Calculated properties

DFT-HSE06 run on Se4SnTe2W2 [P3m1] finished: theoretical bandgap = 0.00 eV